AlNbO4 (aluminum niobate) (P21, monoclinic) / SevenNet-l3i5 (machine-learned potential) / bulk modulus: 202 GPa
TiVO4 (I-4m2, tetragonal), started as F222 / GGA-PBE / density of states within about 0.4 eV of the Fermi level: 0.440 states/eV per atom / spin polarisation near the Fermi level: 88.89 % / largest spin moment on one atom: 0.929 μB
Sc4Ga3BN8 (Pm), at 6 GPa / GGA-PBE / volume: 11.9 Å³/atom
ordered Hf0.25Zr0.75N (P-3m1, trigonal), at 12 GPa / MACE-MPA-0 (machine-learned potential) / volume: 11.6 Å³/atom
Sn4Se5S3 (Cm) / PBE+D3(BJ) (remark: without LO-TO splitting) / highest zone-center phonon: 295 cm-1
Au2O3 (gold(III) oxide) (Fdd2, orthorhombic), +2.4% uniaxial strain along [001] / AM05 / computed band gap: 0.74 eV
BiNiO3 (bismuth nickelate) (P4mm, tetragonal) / GGA-PBE / lattice constant a: 3.774 Å / lattice constant c: 4.141 Å / density: 8.888 g/cm³ / mean distance to the nearest neighbour: 2.010 Å
Zr3GeO8 (R-3m, rhombohedral) / GGA-PBEsol (remark: doubtful) / electron effective mass: 1.80 m_e
ordered Ni3Ga0.5Al0.5 (P4/mmm, tetragonal), +3% biaxial strain in the (001) plane, other dimensions held / GGA-PBEsol / mean distance to the nearest neighbour: 2.529 Å / shortest distance from Ga to its first shell of neighbours: 2.531 Å / longest distance from Ga to its first shell of neighbours: 2.566 Å
MnFe2Pt4Ni5 (Pmm2, orthorhombic) / LDA / magnetic moment: 1.13 μB/atom
Bi2S3, sheet / HSE / electron affinity: 5.20 eV
Na2TeO (P31m) / MACE-MPA-0 (machine-learned potential) / lowest optical phonon at the zone centre (negative if imaginary): 34.12 cm⁻¹
ordered In0.25Ga0.75Sb (Amm2, orthorhombic), at 1 GPa / PBE+D3 / volume: 30.6 Å³/atom
HfZr4O10 (I4/m) / GGA-PBEsol / computed smallest direct gap: 3.641 eV
NbNO5 (P4/nmm, tetragonal) / GGA-PBEsol / elastic constant C44: 46.56 GPa / Poisson's ratio (Hill average): 0.291 / longitudinal speed of sound in a polycrystal: 7.793 km/s / transverse speed of sound in a polycrystal: 4.231 km/s / elastic Debye temperature: 639.9 K
ordered W0.5Mo0.5Te2 (P-6m2, hexagonal) / GW (G0W0 from PBE) / computed band gap: 1.03 eV
YCu (Pm-3m, cubic), at 3 GPa / GGA-PBEsol / lattice constant a: 3.384 Å / density: 6.532 g/cm³ / mean distance to the nearest neighbour: 2.931 Å / shortest distance from Cu to its first shell of neighbours: 2.931 Å / longest distance from Cu to its first shell of neighbours: 2.931 Å / change in volume: -3.507 % [expt.: YCu (CsCl type, Pm-3m) at ambient pressure: a = 3.476 Å (298 K)]
ordered Ga0.5Al0.5Bi (Pmc21, orthorhombic) / GGA-PBEsol (remark: doubtful) / density of states within about 0.2 eV of the Fermi level: 0.050 states/eV per atom
Y2NiTiO6 (P21/c) / PBE+U / formation energy: -3.35 eV/atom
MnCoB2 (Pmn21, orthorhombic), -1.2% uniaxial strain along [001] / GGA-PBE / volume: 8.0 Å³/atom
anatase titanium dioxide, +0.8% biaxial strain in the (100) plane / GGA-PBE / electron effective mass: 0.61 m_e [expt.: unstrained TiO2 (anatase, I41/amd): electron mass = 1 m_e (smallest effective mass, slightly oxygen-deficient)]
In3AlGa2P6 (P31m, trigonal), +1% biaxial strain in the (0001) plane / optB86b-vdW / computed smallest direct gap: 0.920 eV
MnFe4Co5 (P2/m) / GGA-PBEsol (remark: doubtful) / mean distance from the Co site to its 12 nearest neighbours: 2.436 Å
TiPtS4 (P2/m, monoclinic), at 6 GPa / CHGNet 0.3.0 (machine-learned potential) / volume: 17.0 Å³/atom
ordered Sn0.1Ge0.2Si0.7 (R3m, rhombohedral), +1.5% biaxial strain in the (0001) plane / PET-MAD-S 1.6 (machine-learned potential) / energy relative to the unstrained cell: 4.985 meV/atom / mean in-plane stress, positive in tension: 2.401 GPa
CdCu5 (P6/mmm) / PET-OMAD-S (machine-learned potential) / lowest optical phonon at the zone centre (negative if imaginary): -58.61 cm⁻¹
GaAlO3 (R-3, rhombohedral) / GGA-PBE / formation energy: -2.37 eV/atom
chalcopyrite zinc tin arsenide / HSEsol / computed smallest direct gap: 0.616 eV [expt.: band gap = 0.7 eV]
Hg2Zn2SeTe3 (Pm), +2% biaxial strain in the (001) plane / GGA-PBE / computed band gap: 0.00 eV
Hf3ZrO8 (P-42m) / GGA-PBE / volume: 11.3 Å³/atom
CdMnPI (Cm, monoclinic), +1% biaxial strain in the (001) plane / GGA-PBEsol / strain normal to the (001) plane: -0.576 %
SnGe2S3 (P4/mmm, tetragonal) / SevenNet-0 (machine-learned potential) / formation energy: -0.22 eV/atom